DFT results

BaLaCuSe2S (space group #63) | r2SCAN+rVV10 | rms atomic displacement of barium per Cartesian direction at 0 K: 0.041 Å | rms atomic displacement of lanthanum per Cartesian direction at 0 K: 0.036 Å | rms atomic displacement of copper per Cartesian direction at 0 K: 0.057 Å | rms atomic displacement of selenium per Cartesian direction at 0 K: 0.043 Å | rms atomic displacement of sulfur per Cartesian direction at 0 K: 0.052 Å